formula & space group & case & theory & remark & result \\
\hline
Mg2MoPd9 & P4/mmm & Cd substituting for Mg, 1 in 8 & PBEsol & - & DOS near E_F (about ±0.4 eV) 0.783 states/eV per atom \\
orthorhombic Au4FBr3 & Cmm2, no. 35 & neutral vacancy on the Au sublattice (next to 1 F), cell size N_atoms = 32 & r2SCAN+D3(BJ) & - & largest host-atom relaxation distance 0.531 angstrom \\
monoclinic SnNb2Hf (0 1 0) surface & P2_1/m, no. 11 & film thickness 7.2 Å & PBEsol & - & DOS near E_F (about ±0.2 eV) 1.202 states/eV per atom \\
NiSn2F6 & - & Pt at the Ni position in a sheet, on 1 of 4 sublattice sites & N12 & doubtful & valence band maximum below the vacuum level 6.31 eV \\
rhombohedral Sc8P3S4O & R-3m, no. 166 & B at the S position (site 1 of 2), on 1 of 8 sublattice sites & PBEsol & - & substitution energy E_sub 3.15 eV \\
orthorhombic Li2RbF3 (1 0 0) surface & Immm, no. 71 & film thickness 7.7 Å & HSE06 & - & calculated band gap 7.51 eV \\
trigonal NbTaTi & P3m1, no. 156 & neutral Ta-on-Nb antisite defect, 27-atom simulation cell, with respect to the elemental phases & r2SCAN+SOC & doubtful: it includes the strain energy of another functional's geometry & defect formation energy 0.07 eV \\
monoclinic NiPdTaTe3 & P2_1/m, no. 11 & 2D sheet, 2L & r²SCAN & - & work function Φ 4.66 eV \\
trigonal AuMgP (11-20) surface & P3m1, no. 156 & film thickness 10.3 Å & PBEsol & - & surface energy γ 0.75 J m-2 \\
pyrite-type plumbic oxide & Pa-3, no. 205 & P at the O position, on 1 of 16 sublattice sites & PBEsol & - & substitution energy E_sub 1.59 eV \\
rhombohedral ordered Sn0.25Ge0.75 & R-3m, no. 166 & neutral Ge-on-Sn antisite defect, cell size N_atoms = 32 & r²SCAN & - & average outward displacement of the defect's nearest neighbors -0.113 angstrom; largest host-atom relaxation distance 0.138 angstrom \\
rhombohedral ReLiO3 & R3c, no. 161 & - & HSE06 & - & calculated band gap 0.00 eV \\
akimotoite (magnesium metasilicate) & R-3, no. 148 & Pd at the Mg position, on 1 of 8 sublattice sites & r2SCAN+rVV10 & - & total spin moment m_s of the cell 2 μ_B; maximum spin magnetic moment on a single atom 1.323 μ_B \\
hexagonal Zn6Mg6Ca & P6/mmm, no. 191 & - & r²SCAN & - & DOS near E_F (about ±0.4 eV) 0.285 states/eV per atom \\
YPd2Al & P63/mmc & - & AM05 & - & DOS near E_F (about ±0.4 eV) 0.550 states/eV per atom \\
hexagonal NiCo2Ir (11-20) surface & P-6m2, no. 187 & film thickness 6.5 Å & r²SCAN & - & magnetic moment 1.37 Bohr magnetons per atom \\
monoclinic Cd3LiCsO4 & Cm, no. 8 & neutral vacancy on the Cd sublattice (site 3 of 3), cell size N_atoms = 27 & AM05 & - & total spin moment m_s of the cell 2 μ_B; maximum spin magnetic moment on a single atom 0.257 μ_B \\
monoclinic ZnCd3Se3Te (0 1 0) surface & Cm, no. 8 & film thickness 8.6 Å & r²SCAN & - & valence band maximum below the vacuum level 5.93 eV \\
cubic GaNiRhMn & F-43m, no. 216 & - & PBEsol+SOC & - & magnetic moment 1.11 Bohr magnetons per atom \\
trigonal Ga2Pt2Rh (10-10) surface & P-3m1, no. 164 & film thickness 10.7 Å & LDA & - & work function Φ 4.96 eV \\
orthorhombic ZnCa2O3 & Cmc2_1, no. 36 & S at the O position (4-fold site), on 1 of 24 sublattice sites & HSE06 & - & calculated max. energy gap near E_F 3.531 eV; calculated E_LUMO − E_HOMO 3.531 eV \\
triclinic NbSi7N8O4 & P1, no. 1 & large pair separation & r²SCAN & doubtful: the cell isn't fully relaxed & total spin moment m_s of the cell 2 μ_B; maximum spin magnetic moment on a single atom 0.484 μ_B; pair interaction energy (negative = attractive) -0.453 eV \\
modified-fluorite ruthenia & - & C at the O position, on 1 of 16 sublattice sites & r²SCAN & - & DOS near E_F (about ±0.4 eV) 0.521 states/eV per atom \\
monoclinic Al3Ag2Ca2 & C2/m, no. 12 & Zn at the Ag position, on 1 of 12 sublattice sites & HSE06 & - & DOS near E_F (about ±0.4 eV) 0.365 states/eV per atom \\
monoclinic Pd3PtP (1 0 0) surface & C2/m, no. 12 & film thickness 10.9 Å & HSE06 & - & work function Φ 4.75 eV \\
tetragonal NiMnN2 (1 1 0) surface & I-42d, no. 122 & film thickness 4.5 Å & HSE06 & - & DOS near E_F (about ±0.2 eV) 0.394 states/eV per atom \\
trigonal Ga6Zr10C & P-31m, no. 162 & neutral vacancy on the Zr sublattice (site 2 of 3), cell size N_atoms = 34 & r²SCAN & - & average outward displacement of the defect's nearest neighbors -0.081 angstrom; largest host-atom relaxation distance 0.185 angstrom \\
tetragonal Cu5Pd2Rh (1 0 0) surface & I4/mmm, no. 139 & film thickness 7.6 Å & PBEsol & doubtful & DOS near E_F (about ±0.2 eV) 0.958 states/eV per atom \\
Ru9Zn7Sb8 & Fm-3m & Ge substituting for Sb (4-fold site), 1 in 8 & PET-MAD-S 1.6 (machine-learned potential) & - & substitution energy E_sub 0.24 eV \\
hexagonal Al3NiCa3Si2 & P-62m, no. 189 & - & HISS & - & calculated band gap 0.00 eV \\
orthorhombic VZn2O4 & Imma, no. 74 & - & PBEsol & - & DOS near E_F (about ±0.4 eV) 0.402 states/eV per atom; spin polarization ratio near the Fermi energy 84.11 %; maximum spin magnetic moment on a single atom 0.811 μ_B \\
Sn2TaS4Se2 & - & Te at the S position (next to 3 Sn) in a sheet, on 1 of 12 sublattice sites & HSE06 & doubtful: it includes the strain energy of another functional's geometry & substitution energy E_sub 0.57 eV \\